Q: What does r²SCAN+rVV10 give for the etch step *TaF3 + *F → TaF4(g) (the Ta is an adatom, and takes F from the terrace) on Ta(110) with 7.3 F per nm² on its terrace (1.23 nm² cell)?
A: The Ta-F distance at the transition state (a bond that the reaction forms) is 2.78 Å, the Ta-F distance at the transition state (a bond that the reaction breaks) is 2.21 Å and the lower bound on the transition state's imaginary frequency is 33 cm-1.